orthorhombic barium chloride (Pnma), (001) facet, 18.7 Å film / HSE06@PBE / calculated smallest direct gap: 6.403 eV
SrCaSbI (P4/mmm) / PBE+D4 / lowest optical phonon at the zone centre (negative if imaginary): 40.80 cm⁻¹
Al2CS (R-3m), neutral missing carbon atom, 28-atom cell / DFT-PBEsol / density of states within about 0.4 eV of the Fermi level: 0.161 states/eV per atom
vacancy-ordered double perovskite cesium hexabromostannate / DFT (r2SCAN) / volume: 36.7 Å³ per atom